Calculated properties

Ag$_4$Au$_3$Pt (P$\bar{1}$), neutral vacant Pt site (Va$_\text{Pt}$), vs. pure elements, 32 atoms/cell by PET-MAD-S 1.6 (machine-learned potential) => defect formation enthalpy ΔH$_f$ 1.15 eV
Cd$_2$SSe (Pmm2), neutral vacant Cd site (Va$_\text{Cd}$) (site 2 of 6), vs. pure elements, 32 atoms/cell by GGA-PBEsol => defect formation enthalpy ΔH$_f$ 3.81 eV
Al$_2$As$_3$Ga$_6$Sb$_5$ (Pm), neutral vacant Ga site (Va$_\text{Ga}$) (site 2 of 6), vs. pure elements, 32 atoms/cell by LDA (remark: doubtful: it includes the strain energy of another functional's geometry) => defect formation enthalpy ΔH$_f$ 2.33 eV
Ir$_3$Ti$_5$ (P6$_3$/mcm), neutral H in an interstitial position (H$_\text{i}$), vs. pure elements, 32 atoms/cell by BLYP (remark: doubtful: it includes the strain energy of another functional's geometry) => defect formation enthalpy ΔH$_f$ -0.58 eV
Si$_8$TiV$_2$W (P2), neutral vacant Si site (Va$_\text{Si}$) (site 1 of 8), vs. pure elements, 36 atoms/cell by HSE (remark: doubtful: it includes the strain energy of another functional's geometry) => defect formation enthalpy ΔH$_f$ 1.69 eV
Co$_3$Ru$_3$TiW (P$\bar{4}$m2), neutral vacant Co site (Va$_\text{Co}$) (next to 2 Co, 6 Ru, 2 Ti and 2 W), vs. pure elements, 32 atoms/cell by GGA-PBEsol => defect formation enthalpy ΔH$_f$ 2.41 eV
Cr$_3$N (P312), neutral He in an interstitial position (He$_\text{i}$), 24-atom simulation cell, N-rich chemical potentials by r2SCAN+rVV10 (remark: doubtful: it includes the strain energy of another functional's geometry) => defect formation enthalpy ΔH$_f$ 2.93 eV
NbRu$_4$Y$_3$ (P4/mmm), neutral Ru antisite on the Nb site (Ru$_\text{Nb}$), vs. pure elements, 32 atoms/cell by r2SCAN+SOC (remark: doubtful: it includes the strain energy of another functional's geometry) => defect formation enthalpy ΔH$_f$ 2.66 eV
TiMo2Pt (P42/mmc), neutral Ti vacancy, 32-atom cell, from the pure elements by HSE (remark: doubtful: it includes the strain energy of another functional's geometry) => defect formation enthalpy ΔH$_f$ 2.48 eV
NbW3S2Se6 (Imm2), neutral Se vacancy (site 1 of 3), 24-atom cell, from the pure elements by r2SCAN+D3(BJ) => defect formation enthalpy ΔH$_f$ 2.86 eV
C$_3$Nb$_2$Ta$_3$Ti (P3m1), neutral Ta antisite on the Nb site (Ta$_\text{Nb}$) (site 1 of 2), vs. pure elements, 36 atoms/cell by MACE-MPA-0 (machine-learned potential) => defect formation enthalpy ΔH$_f$ -0.21 eV
Al$_2$Fe$_2$IrRhTi$_2$ (P$\bar{4}$m2), neutral vacant Ir site (Va$_\text{Ir}$), vs. pure elements, 32 atoms/cell by MS1 (remark: doubtful: it includes the strain energy of another functional's geometry) => defect formation enthalpy ΔH$_f$ 4.62 eV
Hf$_6$PtTe$_2$ (P31m), neutral Te antisite on the Hf site (Te$_\text{Hf}$) (11-fold site), vs. pure elements, 27 atoms/cell by OFR2 (remark: doubtful: it includes the strain energy of another functional's geometry) => defect formation enthalpy ΔH$_f$ 0.86 eV
La$_4$Pt$_3$Zn (Pmm2), neutral vacant Pt site (Va$_\text{Pt}$) (site 1 of 3), vs. pure elements, 32 atoms/cell by PET-OMat-S (machine-learned potential) => defect formation enthalpy ΔH$_f$ 2.33 eV
Ag$_8$Pd (I4/mmm), neutral Ag self-interstitial (Ag$_\text{i}$), 27-atom simulation cell, Pd-rich chemical potentials by optB86b-vdW (remark: doubtful: it includes the strain energy of another functional's geometry) => defect formation enthalpy ΔH$_f$ 4.69 eV
Cu$_9$Pd$_2$Pt (P4/mmm), neutral vacant Cu site (Va$_\text{Cu}$) (site 4 of 4), vs. pure elements, 48 atoms/cell by GGA-PBEsol => defect formation enthalpy ΔH$_f$ 1.47 eV
Ca2RhPdN (P4/mmm), neutral Pd vacancy, 40-atom cell, from the pure elements by HSE (remark: doubtful: it includes the strain energy of another functional's geometry) => defect formation enthalpy ΔH$_f$ 0.70 eV
CuIn$_2$S$_2$Se$_2$ (C2), neutral Se antisite on the Cu site (Se$_\text{Cu}$), vs. pure elements, 35 atoms/cell by GGA-PBEsol => defect formation enthalpy ΔH$_f$ 1.18 eV
Cu$_2$MgS$_4$Sb (I$\bar{4}$2m), neutral vacant Mg site (Va$_\text{Mg}$), vs. pure elements, 32 atoms/cell by r²SCAN => defect formation enthalpy ΔH$_f$ 2.71 eV
As$_2$In$_3$P (P3m1), neutral vacant In site (Va$_\text{In}$) (site 6 of 6), vs. pure elements, 48 atoms/cell by SCAN+rVV10 (remark: doubtful: it includes the strain energy of another functional's geometry) => defect formation enthalpy ΔH$_f$ 3.51 eV
La$_2$O$_6$PdZn (R$\bar{3}$), neutral vacant La site (Va$_\text{La}$), vs. pure elements, 30 atoms/cell by SevenNet-l3i5 (machine-learned potential) => defect formation enthalpy ΔH$_f$ 10.57 eV
Br$_3$Cl$_3$Zr$_2$ (P$\bar{6}$2m), neutral Zr antisite on the Br site (Zr$_\text{Br}$), vs. pure elements, 24 atoms/cell by HSE06+D3(BJ) (remark: doubtful: it includes the strain energy of another functional's geometry) => defect formation enthalpy ΔH$_f$ 5.94 eV
Ba$_2$PdRh$_3$Sb$_4$ (P$\bar{4}$m2), neutral Sb antisite on the Rh site (Sb$_\text{Rh}$) (5-fold site), vs. pure elements, 30 atoms/cell by r2SCAN+SOC (remark: doubtful: it includes the strain energy of another functional's geometry) => defect formation enthalpy ΔH$_f$ 1.11 eV
Ag$_4$LaMg$_5$ (P4/mmm), neutral Ag self-interstitial (Ag$_\text{i}$), vs. pure elements, 40 atoms/cell by r²SCAN => defect formation enthalpy ΔH$_f$ 0.69 eV